{"formula": "BaPtPbF", "sg": "P4/nmm", "xc": "r²SCAN", "shear elastic modulus [GPa]": 14, "E [GPa]": 37}